First-principles data

At the r2SCAN + T-matrix level, S on Si's site in diamond cubic Si [Fd-3m] (charge +2) (remark: not checked against measurements) shows a resonant phonon-scattering frequency of 7.6 THz.
According to r2SCAN + T-matrix, the point defect Pd_Al in 2H-AlN (neutral defect with 3 unpaired electrons) (remark: not checked against measurements; leaves out scattering by the defect's spin or reorientation) has a resonant phonon-scattering frequency of 3.3 THz.
At the HSE06 (partly with r2SCAN force constants) + T-matrix level, the point defect H_O in ZnInGaO4 [R3m] (ordered structural model, O site with 1 Ga and 3 Zn nearest neighbors, q = +1) (remark: not checked against measurements; the defect's scattering is probably a little low; a weak resonance can come from the cell's size; the real, disordered material conducts heat much less well) shows a resonant phonon-scattering frequency of 2.3 THz.
According to HSE06 (partly with r2SCAN force constants) + T-matrix, interstitial N in C [Fd-3m] (neutral, 1 unpaired electron) (remark: not checked against measurements; leaves out scattering by the defect's spin or reorientation; from a small supercell, whose images affect the defect strongly) has a resonant phonon-scattering frequency of 11 THz.
At the PBEsol (partly with r2SCAN force constants) + T-matrix level, As on O's site in wurtzite ZnO [P63mc] (charge -1) (remark: not checked against measurements; the defect's scattering is probably a little low; a weak resonance can come from the cell's size) shows a resonant phonon-scattering frequency of 1.8 THz.
According to r2SCAN + T-matrix, the point defect Zn_Si in 4H-SiC (4H host, defect with net charge -2 on the hexagonal silicon lattice site) (remark: not checked against measurements; the defect's scattering is probably a little low; a weak resonance can come from the cell's size) has a resonant phonon-scattering frequency of 5.4 THz.
According to HSE06 (partly with r2SCAN force constants) + T-matrix, the point defect Mo_Al in zinc-blende AlAs [F-43m] (q = +1, 2 unpaired spins) (remark: not checked against measurements; the defect's scattering is probably a little low; a weak resonance can come from the cell's size; leaves out scattering by the defect's spin or reorientation) has a resonant phonon-scattering frequency of 2.2 THz.
At the HSE06 (partly with r2SCAN force constants) + T-matrix level, Hf on Ge's site in rutile GeO2 [P42/mnm] (neutral) (remark: not checked against measurements) shows a resonant phonon-scattering frequency of 2.1 THz.
According to PBEsol (partly with r2SCAN force constants) + T-matrix, interstitial Cu in alpha-Al2O3 [R-3c] (charge +1) (remark: not checked against measurements; the defect's scattering is probably a little low; a weak resonance can come from the cell's size; rough, as an atom is too loosely held to be harmonic) has a resonant phonon-scattering frequency of 0.77 THz.
According to HSE06 (partly with r2SCAN force constants) + T-matrix, the point defect Cd_Zn in cubic ZnTe (zero net charge) (remark: not checked against measurements; a lower structure may have been missed; this charge state may not be the stable one) has a resonant phonon-scattering frequency of 1.3 THz.
According to PBEsol (partly with r2SCAN force constants) + T-matrix, the point defect As_i in cubic BN (in the q = -1 charge state) (remark: not checked against measurements; the defect's scattering is probably a little low; a weak resonance can come from the cell's size; from a small supercell, whose images affect the defect strongly) has a resonant phonon-scattering frequency of 7.7 THz.
According to PBEsol (partly with r2SCAN force constants) + T-matrix, the point defect F_N in wurtzite GaN (charge-neutral defect, F relaxed from the lattice site to an interstitial-like position next to a vacancy) (remark: not checked against measurements) has a resonant phonon-scattering frequency of 2.1 THz.